With MACE-MPA-0 (machine-learned potential), we obtain for SrNi₂Sb₂ in P-4m2, No. 115 an E_form of -0.13 eV atom⁻¹.